Computed values

r2SCAN gives Ge segregated to the coincidence interface between Ru(0001) and Si-terminated 3C-SiC(111) (areal solute density 1/0.76 nm⁻², commensurate 4:3 surface cells, θ = 30°, ε(SiC) = 1.4%, 1.4%) (remark: not checked against measurements; an idealized interface, with no sites tried inside the SiC; includes a transfer of charge that parted faces wouldn't have) a solute segregation energy to the free SiC fracture surface relative to a substitutional site in bulk Ru (negative if bound) of -1.42 eV.
r2SCAN gives Ni at the (10-13)[1-210] symmetric tilt grain boundary of hcp Ru (solute coverage of one atom per 0.67 nm²) (remark: not checked against measurements; the host has moments that may be an artifact) a free-surface segregation energy, ΔE_seg^FS, relative to substitutional solute in bulk Ru, for the lowest-energy site on either fracture surface (negative = segregation favored) of -0.78 eV.